Simulation summary

* 3C-CSi (space group #216), point defect Mn(i), q = +1, n_def = 1 × 10²⁰ cm⁻³, no scattering by free carriers: HSE06 (partly with r2SCAN force constants) + T-matrix and Boltzmann transport (remark: the same calculation in r2SCAN missed its lab check on dopants that give free carriers; the defect's scattering is probably a little low; may not be converged in the phonon mesh) 200 K lattice thermal conductivity 395 W m⁻¹ K⁻¹, 400 K lattice thermal conductivity 211 W m⁻¹ K⁻¹, 600 K lattice thermal conductivity 149 W m⁻¹ K⁻¹
* AlN, point defect Si(N), orientation-averaged, defect charge +1, spin moment 2 μ_B, concentration 1·10²⁰ cm⁻³, neglecting scattering by free electrons and holes: PBEsol (partly with r2SCAN force constants) + T-matrix and Boltzmann transport (remark: the same calculation in r2SCAN missed its lab check on dopants that give free carriers; the defect's scattering is probably a little low; leaves out scattering by the defect's spin or reorientation; from a small supercell, whose images affect the defect strongly; sensitive to a small gap between the defect's levels) 200 K lattice thermal conductivity 82.4 W m⁻¹ K⁻¹, 400 K lattice thermal conductivity 61.3 W m⁻¹ K⁻¹, 600 K lattice thermal conductivity 48.6 W m⁻¹ K⁻¹